Simulation summary

According to DD-PBE0 on HSE06 geometries, a pair made of Mg on the Ga site and Fe on the Ga site in GaN (charge -1, spin 5/2, about Cs symmetry, nucleus: Ga with 4 N at 1.91 to 1.96 Å, 3.21 Å from the atom with the most spin, mean of 2 alike) has a ⁶⁹Ga quadrupole coupling constant of -11.0 MHz and a local spin population from Voronoi analysis of 0.009 electrons.
According to HSE06, Sn on Ga's site next to Zn on Ga's site in β-Ga2O3 (C2/m) (charge +1, spin 1/2, on the Ga site with 4 O at a mean 1.84 Å and the Ga site with 6 O at a mean 2.00 Å, about Cs symmetry, nucleus: Ga with 6 O at 1.92 to 2.08 Å, 2.05 Å from the atom with the most spin, mean of 2 alike) has a ⁶⁹Ga quadrupole coupling constant of 14.3 MHz, an asymmetry of the EFG tensor of 0.56, a local spin population from Voronoi analysis of -0.006 electrons, a l = 0 projected spin population in the atom's PAW sphere of -0.003 electrons, a l = 1 component of the spin population in the atom's PAW sphere of -0.006 electrons and an integrated d spin density inside the atomic PAW sphere of -0.001 electrons.